amorphous SiO2 with 4.1×10¹⁴ OH/cm², reaction O-H* + SiH3Me → O-SiH2Me* + H2 (SiH3Me = methylsilane), A = 1.45 nm², P = 10 Pa by transition-state theory on rev-vdW-DF2//r²SCAN+rVV10 (remark: not checked against measurements; one patch of a glass that a learned potential made; the slab has a lower form) -> log10 of the first-order rate constant for desorption of the gaseous product in s⁻¹ at 250 °C 12.2